DFT results

At the hybrid DFT (HSE06) level, substitutional silver (AgC) in C (carbon) [#227] (charge -2, spin 1/2, about Cs symmetry, nucleus: C with 4 C at 1.52 to 1.55 Å, 5.34 Å from the atom with the most spin, mean of 2 alike) shows an isotropic ¹³C hyperfine coupling a of 19.9 MHz, an axial ¹³C hyperfine coupling b (A∥ = a + 2b) of 1.66 MHz, a net spin on the atom (in its Voronoi cell) of 0.014 electrons, a net s spin on the atom (in its PAW sphere) of 0.003 electrons and a net p spin on the atom (in its PAW sphere) of 0.007 electrons.

According to PBEsol on HSE06 geometries, a substitutional rhodium impurity at the silicon site (RhSi) in 4H-silicon carbide [#186] (4H polytype, charge 0, spin 1/2, on the hexagonal site of Si, about Cs symmetry, nucleus: C with 4 Si at 1.88 to 1.89 Å, 4.76 Å from the atom with the most spin) has an isotropic ¹³C hyperfine coupling a of 16.4 MHz, an axial ¹³C hyperfine coupling b (A∥ = a + 2b) of 2.07 MHz and a net spin on the atom (in its Voronoi cell) of 0.021 electrons.